Within HSEsol, Na3LuCl6 (space group R-3) is found to have a calculated band gap of 6.71 eV.
Within DFT-r2SCAN, Ca3Pd4Bi2 (space group C2/m) is found to have a shortest distance between two atoms of 2.662 Å.
Within DFT-r2SCAN, Se at the O position (site 3 of 4) in La3AlO6 (space group Cmc2_1) (1 of 24 replaced) is found to have a substitution energy of 3.87 eV.
Ga at the Si position (8-fold site) in LaRh6Si4 (space group P-6m2) (1 of 12 replaced) was studied in DFT-PBEsol, where its density of states within about 0.4 eV of the Fermi level equals 0.371 states/eV per atom.